| crystal | space group | theory | result |
|---|---|---|---|
| Cu2HgSiSe4 | I-42m, #121 | PET-OMAD-S (machine-learned potential) | single-crystal elastic constant C44 32.76 GPa; Poisson's ratio (Hill) 0.346; polycrystalline P-wave velocity 3.923 km/s; shear sound speed (polycrystalline) 1.903 km/s; elastic-constant Debye temperature TD 227.2 K |
| In2Ga5As7 | R3m | PBEsol | single-crystal elastic constant C44 31.46 GPa; Poisson's ratio (Hill) 0.264; empirical-model Hv 5.381 GPa; polycrystalline P-wave velocity 4.536 km/s; shear sound speed (polycrystalline) 2.569 km/s; elastic-constant Debye temperature TD 294.0 K |
| intermetallic Ta5Mo | P-3m1, #164 | EAM (force field) | single-crystal elastic constant C44 67.97 GPa; Poisson's ratio (Hill) 0.335; polycrystalline P-wave velocity 4.379 km/s; shear sound speed (polycrystalline) 2.181 km/s; elastic-constant Debye temperature TD 280.4 K |
| RbYTe2 (rubidium yttrium telluride) | R3m, #160 | PET-OMat-S (machine-learned potential) | single-crystal elastic constant C44 13.91 GPa; Poisson's ratio (Hill) 0.261; polycrystalline P-wave velocity 3.154 km/s; shear sound speed (polycrystalline) 1.794 km/s; elastic-constant Debye temperature TD 176.4 K |